According to r2SCAN+rVV10, a free-standing (111) film of 5 cation layers cut from polar orthorhombic (Pca21) ZrO2 (polar axis c, with 2 × (O replaced by NH) on each face per 46 Å² cell) (remark: not checked against measurements; includes the effect of the field from its faces' net charge) has an excess stress per surface in the direction of the 7.17 Å cell edge (positive values tensile) of 2.17 N/m, an excess in-plane normal force per unit width per face perpendicular to the 7.17 Å cell edge (positive in tension) of 2.77 N/m and an abs. excess shear stress (per face, along the 7.17 Å cell axis) of 0.19 N/m.